Simulation summary

## Pt4NiPd3Au4Ga4 (I4mm)
DFT-LDA results
remark: doubtful: it includes the strain energy of another functional's geometry
enthalpy of mixing ΔH_mix from the P4mm end members PtPdAuGa and PtNiAuGa: 10.12 meV/atom